Compound	Case	Functional	Remark	Result
Sn-alloyed polar Pca2₁ HfO<sub>2</sub> with Sn on 18.8% of cation sites	zero stress, single Hf<sub>26</sub>Sn<sub>6</sub>O<sub>64</sub> SQS, lowest-energy unconstrained switching path found, 32 f.u. reversed	r2SCAN+rVV10	not checked against measurements; the path passes a structure below both polar states; the saddle is unconfirmed; its saddle is one of uniform reversal	activation barrier for ferroelectric switching 26.5 meV per formula unit
HfO<sub>2</sub> (polar orthorhombic, Pca2_1) co-doped with Gd on 6.25% and Ce on 3.12% of cation sites, with charge-compensating vacancies on 1.56% of the O sublattice	0 GPa, one Hf<sub>29</sub>Gd<sub>2</sub>CeO<sub>63</sub> quasirandom supercell, spatially uniform +P to −P switching, cross-plane oxygen motion through Pbcm	PBEsol	not checked against measurements	activation barrier for ferroelectric switching 158.1 meV per formula unit; reaction energy of polarization switching, E<sub>final</sub> − E<sub>initial</sub>, without dopant rearrangement 16.7 meV per formula unit; ferroelectric polarization P<sub>s</sub> along c, half of the total reversal 2P_s 68.5 μC/cm2